Computed values

tetragonal Mo$_5$Si$_3$ (100) | r2SCAN | γ$_{surf}$: 2.55 J/m²
Re$_2$TcO$_7$ (114) [I-4m2] | r2SCAN | γ$_{surf}$: 0.99 J/m²
BaSrAlRuO$_6$ (110) [F-43m] | r2SCAN (remark: may be polar) | γ$_{surf}$: 2.48 J/m²
CrFe2P3 [P21/c], (100) surface | r2SCAN | γ$_{surf}$: 1.51 J/m²
MnCo$_8$ (211) [I4/mmm] | r2SCAN | γ$_{surf}$: 2.58 J/m²
BaCa$_2$MnPHF$_4$ (0001) [R3m] | r2SCAN | γ$_{surf}$: 0.42 J/m²
B4C [Cmc21], (011) surface | r2SCAN (remark: may be polar) | γ$_{surf}$: 3.71 J/m²
La$_6$Gd$_2$O$_{11}$ (101) [Pm] | r2SCAN | γ$_{surf}$: 0.73 J/m²
Li$_2$Mn$_2$GaTe$_5$ (201) [P1] | r2SCAN | γ$_{surf}$: 0.36 J/m²
LiBePO$_4$ (11-20) [R3] | r2SCAN | γ$_{surf}$: 0.95 J/m²
LiMnAl$_2$ (100) [Fm-3m] | r2SCAN | γ$_{surf}$: 1.43 J/m²
Cu2MgGeSe4 [Pmn21], (010) surface | r²SCAN+rVV10 | γ$_{surf}$: 0.34 J/m²
Li6SbH2I [Fm-3m], (110) surface | r²SCAN+rVV10 | γ$_{surf}$: 0.52 J/m²
MnHfO$_3$ (10-10) [P6$_3$cm] | r²SCAN+U | γ$_{surf}$: 1.30 J/m²
t-ZrO$_2$ (201) | r2SCAN | γ$_{surf}$: 1.40 J/m² [experimental value: ZrO2 (tetragonal, P42/nmc): mean surface energy 0.9 J/m² (powder, nanostructure, surface enthalpy, nanocrystalline, area from XRD crystallite size, oxide melt solution calorimetry)]
C2SO4F4 [P21/c], (30-2) surface | r²SCAN+rVV10 | γ$_{surf}$: 0.13 J/m²
Zn$_2$SnSb$_2$ (601) [C2/m] | r²SCAN+rVV10 | γ$_{surf}$: 0.59 J/m²
NbCr$_2$C$_2$ (131) [Cmcm] | r2SCAN | γ$_{surf}$: 2.12 J/m²
Sn$_2$ClF$_3$ (100) [P2$_1$3] | r2SCAN | γ$_{surf}$: 0.32 J/m²
NaCrTe$_2$ (0001) [P6$_3$mc] | r2SCAN | γ$_{surf}$: 0.47 J/m²
ScW$_2$Re$_2$C$_4$ (01-14) [P3m1] | r2SCAN | γ$_{surf}$: 2.82 J/m²
Th$_2$Fe$_2$In (010) [Cmmm] | r2SCAN | γ$_{surf}$: 1.09 J/m²
FeNi (001) [Pmma] | r2SCAN | γ$_{surf}$: 2.12 J/m²
TlBiTe2 [R-3m], (0001) surface | r2SCAN | γ$_{surf}$: 0.19 J/m²